Computed values

AlGa7S3Se5 (space group P3m1), shear strain of +4.5% between the [1-100] and [11-20] directions; r²SCAN+D3(BJ); directionally averaged hole effective mass (harmonic mean) 0.426 m0; energy difference ΔE with respect to the unstrained lattice 5.923 meV/atom; shear stress 1.832 GPa
CO2 (space group P42/mnm), at 1.5 GPa; PBEsol+D3 (remark: doubtful); directionally averaged hole effective mass (harmonic mean) 2.538 m0
Ag3La4Rh (space group Pmm2); HSE; heat of formation -0.43 eV atom⁻¹
Sc2InO (space group R-3m), at 4.5 GPa; PET-OMat-S (machine-learned potential); atomic volume 16.3 Å3/atom
AgCo7 (space group P-6m2), ε_[11-20] = +1.2%, uniaxial; GGA-PBEsol; near-Fermi-level density of states (DOS, window half-width ≈ 0.2 eV) 0.741 states/eV per atom; spin polarisation of the electronic states near the Fermi level -58.51 %; highest spin moment of any atom 1.646 Bohr magnetons; energy difference ΔE with respect to the unstrained lattice 1.018 meV/atom; uniaxial tensile stress (negative in compression) 2.550 GPa
Al4As3Sb (space group R3m); GGA-PBEsol; calculated smallest direct gap 0.671 eV
Mg2PbSnS4 (space group P2/m); r²SCAN; directionally averaged hole effective mass (harmonic mean) 0.339 m0
Fe2Pd3PtRe4 (space group P4mm); r²SCAN (remark: doubtful: it includes the strain energy of another functional's geometry); heat of formation 0.34 eV atom⁻¹
Si2Ti2V (space group P4/mbm); r²SCAN; cell length a 6.449 Å; c 3.477 Å; volumetric mass density 4.658 g/cm³; average distance from each atom to its closest neighbor 2.454 Å
Si4GeSn3 (space group P3m1), -1.6% biaxial strain in the (0001) plane; r²SCAN; cell length a 4.099 Å; c 13.75 Å; volumetric mass density 4.489 g/cm³; average distance from each atom to its closest neighbor 2.486 Å; shortest Ge–neighbor distance in the first coordination shell 2.480 Å; distance from germanium to the furthest atom in its first coordination sphere 2.665 Å
GaIn5Te8 (space group I-4), ε_[001] = +3%, uniaxial; GGA-PBEsol; atomic volume 32.1 Å3/atom
cadmium tin phosphide (CdSnP2) (space group Amm2); GGA-PBEsol (remark: doubtful: it relaxed to a cell whose proportions differ from the given one's by over 8%); near-Fermi-level density of states (DOS, window half-width ≈ 0.4 eV) 0.163 states/eV per atom; ΔE relative to the I-42d configuration 71.61 meV/atom
Al4CdSb4Se (space group R3m); r²SCAN; calculated smallest direct gap 1.205 eV
In2AlNSb2 (space group F222); GGA-PBEsol; volumetric mass density 6.691 g/cm³; average distance from each atom to its closest neighbor 2.504 Å; cell length a 3.351 Å; unit-cell parameter b 6.794 Å; c 22.42 Å; avg. NN distance at the N site (4 neighbors) 2.301 Å
Pb5Se6 (space group C2/m); GGA-PBEsol; heat of formation -0.39 eV atom⁻¹
In2GaBSb4 (space group I-42m); PET-OMAD-S (machine-learned potential); heat of formation 0.11 eV atom⁻¹
AgBC4PN3 (space group R3m), +2.4% uniaxial strain along [11-20], other dimensions held; r²SCAN+D3(BJ) (remark: doubtful); directionally averaged hole effective mass (harmonic mean) 2.386 m0
CdI2-type SiS2 (space group P-3m1); MACE-MPA-0+D3(BJ) (machine-learned potential); energy difference ΔE with respect to the I4/mcm phase 51.93 meV/atom
NaPoRb (space group P4/nmm); GGA-PBEsol; electron effective mass 0.15 m0
F6OsSr (space group R-3m); HSE (remark: without LO-TO splitting); maximum zone-center phonon frequency (no LO-TO splitting) 652 1/cm
Pb4SeTe3 (space group Pm-3m); GGA-PBEsol; heat of formation -0.38 eV atom⁻¹
Ni3W (space group Pmmn); HSE03; bulk modulus 270 GPa
ScPb2TaO6 (space group I4/m), at 6 GPa; r²SCAN; ΔH relative to Fm-3m -20.07 meV/atom
TiHfCN (space group R3m); SCAN; near-Fermi-level density of states (DOS, window half-width ≈ 0.2 eV) 0.289 states/eV per atom; average electron speed at the Fermi level 6.818 10⁵ m/s